DFT results

When AgMnTe2 (Ibam) is calculated with r²SCAN+rVV10, the site-resolved magnetic moment (Mn) is 4.04 μ_B and the site-resolved magnetic moment (Te) is -0.10 μ_B.
We ran r2SCAN meta-GGA on TiWMoMn (F-43m) and found that its site-resolved magnetic moment (Ti) is -0.44 μ_B, its site-resolved magnetic moment (W) is -0.35 μ_B, its site-resolved magnetic moment (Mo) is 0.20 μ_B and its site-resolved magnetic moment (Mn) is 1.56 μ_B.
We ran r2SCAN meta-GGA on MnNiRuAl (F-43m) and found that its site-resolved magnetic moment (Mn) is 3.42 μ_B, its site-resolved magnetic moment (Ni) is 0.62 μ_B, its site-resolved magnetic moment (Ru) is 0.19 μ_B and its site-resolved magnetic moment (Al) is -0.04 μ_B.
When C18H28MnN6O2S2 (P-1) is calculated with r²SCAN+rVV10, the site-resolved magnetic moment (Mn) is 4.17 μ_B.